With HISS, we obtain for a Si dangling bond (backed by three Si, a centre of the Pb family) near the interface of interface between SiO2 and Si(001) in model 2 (1.3 Å into the Si from interface 2) (remark: one site in one model; shallow levels aren't counted) a most stable defect charge state with the Fermi energy at the top of the silicon valence band of 0.00 e and a charge state of lowest formation energy at the Si conduction band minimum of -1 e.
With r2SCAN meta-GGA, we obtain for an O vacancy with added F near the Si4O5N2/Si(001) interface (0.3 Å into the amorphous Si4O5N2 from interface 1) (remark: one site in one model; shallow levels aren't counted; its depth differs with its charge) a most stable defect charge state with the Fermi energy at the top of the silicon valence band of 1 e and a charge state of lowest formation energy at the Si conduction band minimum of -1 e.
With r2SCAN meta-GGA, we obtain for an O vacancy near the interfaces of HfO2 over SiO2 on Si(001) (2.6 Å into the amorphous SiO2 from interface 3, the second interface of SiO2 with HfO2, at a site bonded to 1 Hf + 1 Si) (remark: one site in one model; shallow levels aren't counted) a most stable defect charge state with the Fermi energy at the top of the silicon valence band of 1 e and a charge state of lowest formation energy at the Si conduction band minimum of 0.00 e.
With TASK, we obtain for N vacancy close to the Si(001)/Si3N4 interface (0.3 Å into the amorphous Si3N4 from interface 1, at a site bonded to 3 Si) (remark: one site in one model; shallow levels aren't counted; the carrier is trapped on other atoms nearby; the defect moves or rebonds away from this site) a most stable defect charge state with the Fermi energy at the top of the silicon valence band of 0.00 e and a charge state of lowest formation energy at the Si conduction band minimum of -1 e.
Calculations on an N vacancy near the interface of Si2N2O on Si(001) (1.7 Å into the amorphous Si2N2O from interface 2, at a site bonded to 3 Si) with HISS (remark: one site in one model; shallow levels aren't counted; a nearby site is lower; a lower state of another sort isn't counted) yield a most stable defect charge state with the Fermi energy at the top of the silicon valence band of 1 e and a charge state of lowest formation energy at the Si conduction band minimum of -1 e.
With TASK, we obtain for a Si dangling bond (backed by two Si and one O) with P in place of the Si near the interface of Al2O3 on Si(001) (0.6 Å into the Si from interface 2, the lower (001) face of Si against Al2O3) (remark: one site in one model; shallow levels aren't counted) a most stable defect charge state with the Fermi energy at the top of the silicon valence band of -1 e and a charge state of lowest formation energy at the Si conduction band minimum of -2 e.
Calculations on interstitial H near the interface of Hf0.5Zr0.5O2/SiO2 on Si(001) (1.6 Å into the amorphous SiO2 from interface 1, the upper (001) face of Si against SiO2, bonded to 1 Si at charge +1, bonded to 1 Si at charge -1) with HSE06 hybrid DFT (remark: one site in one model; shallow levels aren't counted; probably a metastable form; its depth differs with its charge) yield a most stable defect charge state with the Fermi energy at the top of the silicon valence band of 1 e and a charge state of lowest formation energy at the Si conduction band minimum of -1 e.